Computed values

Ga7CuAs6Te2 (P-4m2) was studied in DFT-HSE06, where its calculated band gap equals 0.85 eV.
Within DFT-r2SCAN, the Li-Mg-Ga compound LiMg2Ga (Fm-3m) is found to have a calculated band gap of 0.00 eV.
Within DD-r²SCANH with spin-orbit coupling, TiCd4Ag8Si3Te8Se8 (C2) is found to have a calculated band gap of 1.43 eV.
the sodium copper telluride NaCuTe (P4/nmm) was studied in r²SCANh, where its calculated band gap equals 1.82 eV.
Within HSEsol, MgCd3Zn8Te12 (P1) is found to have a calculated band gap of 2.07 eV.
the calcium gallium phosphide Ca3Ga2P4 (C2/c) was studied in DD-RSH-CAM with spin-orbit coupling, where its calculated band gap equals 1.83 eV.
the lanthanum hafnium fluoride LaHf2F11 (Ibam) was studied in DD-RSH-CAM with spin-orbit coupling, where its calculated band gap equals 13.16 eV.
Within an optimally tuned hybrid with spin-orbit coupling, the copper indium aluminum sulfide Cu2InAlS4 (I-4) is found to have a calculated band gap of 2.31 eV.
Within DFT-r2SCAN, the rubidium zinc phosphide RbZn4P3 (P4/mmm) is found to have a calculated band gap of 0.48 eV.
the strontium calcium copper phosphide Sr17CaCu18P18 (P-3m1) was studied in DFT-HSE06, where its calculated band gap equals 0.58 eV.
the iron gallium oxide FeGaO4 (P21/c) was studied in DFT-HSE06, where its calculated band gap equals 1.13 eV.
the magnesium zinc titanium nitride MgZn7Ti8N16 (P1) was studied in r²SCANh, where its calculated band gap equals 3.43 eV.